tetragonal Ba3Lu2O6 [I4/mmm, no. 139], at the lattice parameters of Ba3In2O6
functional: SCAN+rVV10
calculated bandgap: 2.64 eV

orthorhombic Ag2SiSTe2 [Cmc21, no. 36]
functional: DFT (PBEsol)
B0: 52 GPa